DFT results

r2SCAN meta-GGA predicts that an In atom (neighbours O at 2.06, 2.09, 2.11, 2.13 and 2.21 Å; nearest metal Ga at 3.13 Å; 2.48 Å from the defect) at an O vacancy (charge +2; the missing O was bonded to 3 In and 1 Ga; nearest metals Ga at 2.1 Å, In at 2.5 Å, In at 2.5 Å, In at 2.6 Å and Zn at 2.8 Å) in amorphous In-Ga-Zn oxide (In:Ga:Zn = 4:1:1) (remark: not checked against measurements; a learned potential made the glass; without the cell's charged background, about 0.2 eV higher per unit of positive charge; with the core hole its sign may differ) has an initial-state contribution to the In 1s binding energy shift from the average over In atoms in the defect-free film of 0.34 eV and an initial-state ΔBE(In 1s) vs. the same atom without the defect of 0.56 eV. r²SCAN+rVV10 gives a surface Ni atom (bonded to 4 Si, and to C of the adsorbate; 0.1 Å above the adsorbate-free surface's top heavy atom) beside intact adsorbed Co(CO)3(NO) on pristine (010) facet of Pnma NiSi (smallest lattice constant b) (surface coverage 0.89 nm⁻²) (remark: the thin slab distorts; the surface is metastable, as it has a lower form; partly dissociated, with a bond stretched by over 18%; a bond of the surface opens) a min. Ni-Si bond distance of 2.24 Å, a d_max(Ni–Si) of 2.37 Å and a Ni–C bond length to the adsorbate of 2.00 Å. rev-vdW-DF2//r²SCAN+rVV10 gives the reaction Al* + 3 F* + 3 NH3(g) → Al vacancy + Al(NH2)3(g) + 3 HF(g) at a top Al atom (originally bonded to 5 F) on α-AlF3(01-12) at the pentacoordinated surface site (1.92 nm² supercell) (remark: r2SCAN+rVV10 missed its lab check on which materials etch) an overall reaction energy, normalized per atom removed of 7.71 eV. harmonic transition-state theory on rev-vdW-DF2 gives copper–ligand bond scission Cu(CH3C(CH2)CH3)* → Cu* + CH3C(CH2)CH3* on Al-terminated θ-CuAl2(001) (remark: this method missed its lab check on barriers; the saddle has no imaginary mode on a rigid slab; the saddle is mainly another motion than the bond's breaking) a log10 of the forward rate coefficient in s⁻¹ at 200 °C of 3.5, a log10 of the forward rate coefficient in s⁻¹ at 300 °C of 5.0 and a log10 of the forward rate coefficient in s⁻¹ at 400 °C of 6.0.